Simulation summary

m-ZrO₂, carbon–tantalum defect pair (C_O–Ta_Zr), charge -1, at a 4-fold site of O, C1 symmetry by r2SCAN → C-Ta bond distance at the defect site 1.978 Å, total magnetic moment (spin contribution) 0 Bohr magnetons